Calculated properties

* Pb9TiO11 [P4]: r2SCAN+rVV10 calculated energy gap 1.98 eV
* Sr3MnAsF5 [P4/nmm]: r2SCAN+U bulk modulus B 65 GPa
* Mn7C [P4/mmm]: r²SCAN (remark: the magnetic order is undecided) net magnetic moment μ 0.00 μB per atom
* SnNbO3F (110) [Pna2_1]: r²SCAN surface formation energy 0.58 J/m²
* LiScRhSb [F-43m]: r²SCAN calculated density 6.99 g/cc, formation energy with respect to competing phases 13 meV atom⁻¹, crystal binding energy relative to isolated atoms 4.34 eV per atom
* CrRu3 [P6_3/mmc]: PBEsol+DMFT at 600 K with a fixed double counting, paramagnetic band gap of the paramagnetic state from DMFT 0.0 eV, DMFT mass renormalization 1.26, Sommerfeld parameter γ per f.u. in dynamical mean-field theory (DMFT) 13.9 mJ/(mol K²), maximum instantaneous local moment along a single axis (DMFT) 2.16 Bohr magnetons, largest long-lived local moment along one axis in paramagnetic DMFT 0.50 Bohr magnetons
* Li2CdGe [P4/nmm]: r²SCAN net magnetic moment μ 0.00 μB per atom
* MoNi4P [P4/nmm]: r²SCAN (remark: the magnetic order is undecided) maximum magnetic moment on an individual atom 0.67 Bohr magnetons, saturation magnetisation μ_0M_s 0.19 T, abs(P(EF)) 58 %, lowest energy among non-FM spin configurations, referenced to FM 1 meV per magnetic atom
* CoPtGa2O6 [Pcca]: r2SCAN+U (remark: the magnetic order is undecided) net magnetic moment μ 0.00 μB per atom
* Zn5N3 [R-3m]: r²SCAN calculated density 5.83 g/cc, formation energy with respect to competing phases 34 meV atom⁻¹, crystal binding energy relative to isolated atoms 2.71 eV per atom, electronic density of states at the Fermi level N(EF) 0.15 per eV per atom
* Co2NbTe6 [R3m]: r2SCAN+rVV10 calculated energy gap 0.00 eV
* CuMnVO4 [Pnma]: r2SCAN+U+rVV10 net magnetic moment μ 0.00 μB per atom